DFT results

Crystal, Space group, Case, Method, Remark, Result
triclinic Mg2Zr5O12, #2, -, r2SCAN+rVV10, -, computed bandgap 4.56 eV
antiperovskite La3InO, -, -, "phonons alone in r2SCAN, at 300 K", -, electron mean free path at room temperature 7.5 nm; resistivity due to electron-phonon scattering at room temperature 26.64 μΩ·cm
orthorhombic Sn3Te2Se, #62, -, r2SCAN+rVV10, -, total magnetic moment per atom 0.00 μB/atom
NaFe3Al9, C2/m, -, r2SCAN meta-GGA, -, total magnetic moment per atom 0.41 μB/atom
orthorhombic Mn3Sn2, #62, -, r2SCAN meta-GGA, the magnetic order is undecided, total magnetic moment per atom 2.12 μB/atom
NaAgGa6, P4/mmm, (210) surface, r2SCAN meta-GGA, -, electron work function 4.05 eV
Ge, -, -, DD-RSH-CAM with spin-orbit coupling, -, computed bandgap 0.59 eV
hexagonal SmPtSn, #189, -, r2SCAN meta-GGA, -, bulk modulus B 114 GPa